Simulation summary

formula	case	functional	remark	result
SiH2I on NiSi(111) with mixed Ni/Si termination and a dmap precoverage of 1.9 per nm²	1.54 nm² cell, dmap: 1-dimethylamino-2-propoxide	r2SCAN+rVV10//rev-vdW-DF2	the same calculation in rev-vdW-DF2 missed its lab check on clean surfaces; the layer has a lower arrangement that the search missed; the clean surface's cell may differ in width	coverage-induced change in adsorption energy from the clean surface (positive if weaker) 0.03 eV
β-ZrF4(100) surface	ligand transfer F* + Zn(CH3)2 → CH3* + ZnF(CH3), which hands CH3 to a top Zr atom (originally bonded to 6 F), 1.54 nm² cell	RPBE//r2SCAN+rVV10	not checked against measurements	adsorption energy E_ads prior to reaction, with negative values for exothermic adsorption 0.56 eV; overall reaction energy, separated reactants to separated products 1.38 eV; reaction energy before product desorption, relative to the separated reactants 0.63 eV; desorption energy of the gaseous reaction product 0.76 eV
fluorinated monoclinic HfO2(-111), with 18.3 F per nm²	ligand transfer F* + SiH4 → H* + SiH3F, which hands H to a top Hf atom (originally bonded to 5 F and 3 O), 1.31 nm² cell	HSE06-D3(BJ)//r2SCAN+rVV10	r2SCAN+rVV10 missed its lab check on barriers; the product has a lower form; the starting site has a lower form; the surface is metastable, as it has a lower form	overall barrier including desorption (largest rise from any state to a later one) 1.35 eV
amorphous Ga-Zn-O with Ga:Zn = 5:1	O atom (bonded to 3 Ga; 3.08 Å from the defect) at interstitial H (charge +1; as a hydroxyl; nearest metals Ga at 2.4 Å, Ga at 2.4 Å, Ga at 2.6 Å, Zn at 2.7 Å and Zn at 3.1 Å)	LAK on r2SCAN geometries	such values missed their lab check; a learned potential made the glass	NQCC C_Q for ¹⁷O 3.94 MHz